Simulation summary

1. Pd5Zn3 (space group Cmmm), +3% biaxial strain in the (010) plane, other dimensions held: DFT (r2SCAN) average nearest-neighbor distance 2.670 Å, minimum first-shell coordination distance d_min of Pd 2.607 Å, largest Pd–ligand distance in the first coordination shell 3.096 Å
2. paratellurite (O2Te), -2% [001] uniaxial strain: hybrid DFT (HSE06) (remark: doubtful: two programs disagree under PBEsol) average nearest-neighbor distance 1.871 Å, minimum first-shell coordination distance d_min of O 1.871 Å
3. GeSb (space group R3m), on the lattice of SiSb: r2SCAN+rVV10 average nearest-neighbor distance 2.532 Å, average distance from the Ge site to its 4 nearest neighbors 2.578 Å
4. Ir2Nb3 (space group P4/mmm), using the V3Ir2 cell parameters: DFT (r2SCAN) average nearest-neighbor distance 2.614 Å, first-shell ⟨d⟩ at the Nb site 2.699 Å
5. SrRuO3 (space group Pnma), +1.12% shear strain between [010] and [100]: DFT (PBEsol) average nearest-neighbor distance 2.073 Å, minimum first-shell coordination distance d_min of Ru 1.977 Å, largest Ru–ligand distance in the first coordination shell 1.984 Å
6. Cd2MgO5Zn2 (space group I-4m2), biaxially strained by +1.6% in the (001) plane, cell otherwise fixed: DFT (r2SCAN) average nearest-neighbor distance 2.048 Å, minimum first-shell coordination distance d_min of Cd 2.216 Å, largest Cd–ligand distance in the first coordination shell 2.219 Å
7. CdHgS4Zn2 (space group I-42m), using the MgHgZn2S4 cell parameters: hybrid DFT (HSE06) average nearest-neighbor distance 2.386 Å, average distance from the Cd site to its 4 nearest neighbors 2.509 Å
8. AgIr3Ti8 (space group P4/mmm), using the Ti8Co3Ag cell parameters: DFT (r2SCAN) average nearest-neighbor distance 2.681 Å, average distance from the Ir site to its 8 nearest neighbors 2.649 Å